We ran DFT-r2SCAN on tetragonal MgAg2GeS4 (P-42m) and found that its ΔHf is -0.63 eV per atom. We ran HISS on trigonal MgCd2S2Te (P3m1) (at 1.5 gigapascals) and found that its softest optical mode frequency at q = 0 (negative if unstable) is 34.28 cm^-1. When cubic platinum diantimonide (Fm-3m) is calculated with DFT (LDA), the average DOS within approximately ±0.2 eV of the Fermi level is 0.345 states/eV per atom. When orthorhombic MnCo2In3 (Cmmm) is calculated with DFT-PBEsol (remark: without LO-TO splitting), the highest optical phonon frequency at Γ is 262 cm^-1. Measurements on InAsO4 (phase not stated) find a formation enthalpy of -233.8 kcal/mol (298 K). We ran DFT (LDA) on InAsO4 (Cmmm) and found that its ΔHf is -1.61 eV per atom. We ran DFT-PBEsol on Y3Au2CuAl3 (P-62m) (remark: without LO-TO splitting) and found that its highest optical phonon frequency at Γ is 260 cm^-1. We ran r2SCAN+rVV10 on orthorhombic Mo3Cu (Cmmm) and found that its cell volume per atom is 14.6 Å3/atom. We ran DFT-PBEsol on tetragonal V4Pd (I4/mmm) and found that its bulk elastic modulus is 205 GPa. When monoclinic BeCuGaTe3 (Cm) is calculated with r2SCAN+SOC, the hole effective mass (harmonic mean over directions) is 0.221 m_0. We ran DFT-PBEsol on orthorhombic TaNb2W3 (Amm2) and found that its average DOS within approximately ±0.2 eV of the Fermi level is 0.650 states/eV per atom, its GH is 91.66 GPa, its Young's modulus (Voigt–Reuss–Hill average) is 245.4 GPa, its direction-averaged resistivity scaling figure of merit (ρ0λ) is 7.524 10⁻¹⁶ Ω m², its polycrystalline Poisson's ratio ν (Hill average) is 0.339 and its longitudinal sound speed in the polycrystalline material is 4.934 km/s. We ran DFT (LDA) on monoclinic SrZn2PbTeSe3 (Pm) and found that its cell volume per atom is 27.1 Å3/atom. When wurtzite beryllium sulfide (P63mc) is calculated with AM05, the cell volume per atom is 14.3 Å3/atom.